InGaAl2B2As6 (Pm) was studied in TPSS (remark: doubtful: it includes the strain energy of another functional's geometry), where its E<sub>mix</sub> (ref. InAlBAs<sub>3</sub> and GaAlBAs<sub>3</sub>, both Pm) equals 2.574 meV atom⁻¹.
Within rMS-RPBEl, the neutral Ti self-interstitial (Ti<sub>i</sub>) in H<sub>16</sub>Mg<sub>7</sub>Ti (Fm-3m, No. 225) (pure-element reservoirs, 24-atom supercell) is found to have an energy of formation of 1.29 eV.
A neutral Ca vacancy (VCa) (next to 2 Au and 5 Ga) in AuCa<sub>4</sub>Ga<sub>3</sub> (Pmm2, No. 25) (32-atom supercell) was studied in r2SCAN, where its average outward displacement of the defect's nearest neighbors equals 0.019 Å and its maximum change in position of a host atom equals 0.200 Å.
ordered Ta<sub>0.5</sub>Nb<sub>0.5</sub>Zn<sub>3</sub> (P4/mmm, No. 123) was studied in HSEsol, where its near-Fermi-level density of states (DOS, window half-width ≈ 0.4 eV) equals 0.280 states/eV per atom.
Within r²SCAN+rVV10, Sn<sub>2</sub>SrZn<sub>2</sub> (P2<sub>1</sub>/m, No. 11) is found to have an average volume per atom of 23.8 Å³ per atom.
Within r²SCAN+SOC, Au<sub>4</sub>Sc<sub>3</sub> (I4/mmm, No. 139) (remark: doubtful: the average over energy may be far from the value at the Fermi level itself, and can even change the other way) is found to have a near-Fermi-level density of states (DOS, window half-width ≈ 0.4 eV) of 0.649 states/eV per atom.
Within PBEsol, NbSbZr (I4/mmm, No. 139) is found to have a formation enthalpy of -0.58 eV atom⁻¹.
A W atom occupying a Ge lattice site (WGe) in alpha-cristobalite GeO<sub>2</sub> (P4<sub>1</sub>2<sub>1</sub>2, No. 92) (substitution level 1/8) was studied in TPSS (remark: doubtful: it includes the strain energy of another functional's geometry), where its substitution energy equals 1.71 eV.
Within r2SCAN, a Rb atom occupying a Ba lattice site (RbBa) in AsBaLi (P-6m2, No. 187) (substitution level 1/8) is found to have a substitution energy of 2.29 eV.
Neutral Li at an interstitial site (Li<sub>i</sub>) in ordered In<sub>0.25</sub>Ga<sub>0.75</sub>P<sub>0.5</sub>As<sub>0.5</sub> (Amm2, No. 38) (32-atom supercell) was studied in HSE06, where its calculated widest band gap in the vicinity of the Fermi level equals 1.274 eV and its calculated highest occupied to lowest unoccupied eigenvalue gap equals 0.000 eV.
the Co<sub>5</sub>Ir<sub>4</sub>(110) surface (I4/mmm, No. 139) (11.0 Å thick film) was studied in r²SCAN+rVV10, where its net spin moment equals 1.27 μB/atom.
Within BEEF-vdW, AgCu<sub>3</sub> (R-3m, No. 166) is found to have a calculated band gap of 0.00 eV.
A Si atom occupying a Ga lattice site (SiGa) (site 2 of 2) in Ag<sub>12</sub>Ga<sub>3</sub>Sn (P4/mmm, No. 123) (substitution level 1/6) was studied in HSE12s (remark: doubtful: the k-mesh, or the interpolation on it, may be too coarse), where its near-Fermi-level density of states (DOS, window half-width ≈ 0.4 eV) equals 0.301 states/eV per atom.
Within r²SCAN+rVV10, NiSi<sub>2</sub>Sr (R3m, No. 160) is found to have an average volume per atom of 19.1 Å³ per atom.
A S atom occupying a P lattice site (SP) (site 1 of 8) in ordered In<sub>0.375</sub>Al<sub>0.625</sub>P (R3m, No. 160) (substitution level 1/24) was studied in r²SCAN+SOC (remark: doubtful: it includes the strain energy of another functional's geometry), where its substitution energy equals 0.36 eV.
Within MS0, the Ag<sub>5</sub>MgPd<sub>6</sub>(010) surface (Cmmm, No. 65) (6.0 Å thick film) is found to have a WF of 4.70 eV.